DFT results

We ran DFT (r2SCAN) on SnCGeSi5 (Pmm2) and found that its volume is 19.1 Å³ per atom.
We ran DD-RSH-CAM on cesium magnesium hydride (Cs₂MgH₄) (No. 139) and found that its computed band gap is 5.19 eV.
When Mg2CdZnSe4 (Pmm2) is calculated with DFT (LDA), the formation energy is -0.90 eV per atom.
We ran hybrid DFT (HSE06) on scandium nickel rhodium boride (Sc₂Ni₃Rh₃B₄) (No. 65) and found that its bulk modulus is 229 GPa.
When lanthanum silver tungsten oxide (LaAgW₂O₈) (No. 82) is calculated with DFT (PBEsol), the shear modulus (Hill average) is 21.46 GPa, the Young's modulus (Hill average) is 59.13 GPa, the elastic constant C11 is 123.9 GPa, the elastic constant C12 is 73.96 GPa, the elastic constant C13 is 56.17 GPa and the elastic constant C33 is 111.1 GPa.
When Ga3BP4 (Amm2) is calculated with PET-OMat-S (machine-learned potential), the volume is 18.4 Å³ per atom.
When BaMg3La2 (P4/mmm) (-4.5% uniaxial strain along [110], other dimensions held) is calculated with PET-OMAD-S (machine-learned potential), the lowest optical phonon at the zone centre (negative if imaginary) is 53.35 cm⁻¹.
We ran PET-OMat-S (machine-learned potential) on AsHgP (No. 160) (remark: doubtful: it relaxed to a cell whose proportions differ from the given one's by over 8%) and found that its shear modulus (Hill average) is 10.12 GPa, its Young's modulus (Hill average) is 24.92 GPa, its elastic constant C11 is 74.68 GPa, its elastic constant C12 is 15.61 GPa, its elastic constant C13 is -0.21 GPa and its elastic constant C33 is 12.18 GPa.
We ran DFT (r2SCAN) on Au₃NbSe₂Te₂ (No. 35) (lattice fixed to that of Ag₃NbSe₂Te₂) and found that its computed smallest direct gap is 1.418 eV.
When NbTi2C2N (P3m1) (on the lattice of HfTi2C2N) is calculated with DFT (PBEsol), the density of states within about 0.2 eV of the Fermi level is 0.351 states/eV per atom, the Drude plasma energy (mean over directions) is 5.124 eV, the Drude plasma energy (in the basal plane) is 5.426 eV, the Drude plasma energy (along c) is 4.461 eV, the resistivity times mean free path, ρλ (mean over directions) is 11.02 10⁻¹⁶ Ω m² and the resistivity times mean free path, ρλ (in the basal plane) is 10.16 10⁻¹⁶ Ω m².
When GeSi₃TaTi (No. 5) is calculated with hybrid DFT (HSE06), the density of states within about 0.2 eV of the Fermi level is 0.191 states/eV per atom.
We ran PET-OMat-S (machine-learned potential) on intermetallic Fe₃Ni₃Ga₂ (No. 69) (remark: doubtful: it relaxed to a cell whose proportions differ from the given one's by over 8%) and found that its volume is 11.9 Å³ per atom.